First-principles data

HSE06 on r2SCAN geometries predicts that an In atom (neighbours O at 2.10, 2.12, 2.13 and 2.15 Å; nearest metal Ga at 3.08 Å; 2.22 Å from the defect) at an O vacancy holding one H (charge 0; as H on metal; the missing O was bonded to 2 In and 1 Ga; nearest metals In at 1.9 Å, Ga at 2.0 Å, In at 2.2 Å, Zn at 3.9 Å and Zn at 3.9 Å) in low-density amorphous InGaZnO4 (5.53 g/cm³) (remark: a learned potential made the glass; this form is never the stable one in HSE06) has a spin-up minus spin-down s-electron count in the atomic PAW sphere of 0.066 electrons, an atomic p spin population (PAW sphere) of 0.051 electrons and a d spin density integrated over the atom's PAW sphere of 0.012 electrons.